hexagonal YNbN2 (P63/mmc, No. 194), electrons in the conduction band; r2SCAN + SOC (remark: The undoped crystal's own electrons and holes change the coefficient by 10 μV/K or more up to 10¹⁹ per cm³ at 300 K, up to 10¹⁹ at 600 K and up to 10²⁰ at 900 K, and the second set's often at heavier doping and lower temperature too. Those values, of which some even have their sign reversed, hang on the gap, and on giving electrons and holes the same relaxation time. r2SCAN usually makes a gap too narrow. HSE06 gives these bands a gap of 0.35 eV); highest power factor normalised by the relaxation time at 600 K with a Seebeck coefficient of magnitude no less than 100 microvolts per K: 27 ×10¹⁰ W/(m K² s)